First-principles data

We ran r2SCAN meta-GGA on the (10-10) surface of RhCo3Pt2 [P-3m1] (4.6 Å film) and found that its calculated bandgap is 0.0 eV.
When the (101) surface of Ta5W4Pd [P4/mmm] (12.7 Å film) is calculated with HSE06 hybrid DFT, the calculated bandgap is 0.0 eV.
When the (001) face of tetragonal WPt8 [I4/mmm] (7.8 Å thick film) is calculated with HSE06 hybrid DFT, the calculated bandgap is 0.0 eV.
We ran HSE06 hybrid DFT on tetragonal YScSb [P4/nmm] and found that its calculated bandgap is 0.0 eV.
Experimentally, bulk AgAlSe2 (chalcopyrite, I-42d) has a band gap of 2.55 eV. When the (11-20) surface of AgAlSe2 [P3m1] (3.7 Å film) is calculated with HSE06 hybrid DFT (remark: doubtful: the cells may differ in a second way, such as a distortion that only some of them made, so their differences needn't come from the stated change), the calculated bandgap is 3.4 eV.
We ran HSE12 on BaCaAsP [P3m1] and found that its calculated bandgap is 1.0 eV.
We ran HSE06 hybrid DFT on the (110) face of tetragonal Nb2Rh3Zn [P4/mmm] (4.1 Å thick film) and found that its calculated bandgap is 0.0 eV.
We ran r2SCAN meta-GGA on the (100) face of orthorhombic zinc metagermanate [Pnma] (10.1 Å thick film) and found that its calculated bandgap is 2.2 eV.